Compound  Space group  Functional  Result
Mg3SeS2  Cc, monoclinic  DD-r2SCANH with spin-orbit coupling  theoretical band gap Eg 5.14 eV
Hf3Te2  I4/mmm  r2SCAN+rVV10  mass per unit volume 10.59 g cm⁻³; E_compound − E_competing phases -30 meV/atom; E_coh 5.74 eV atom⁻¹; DOS(EF) 0.37 per eV per atom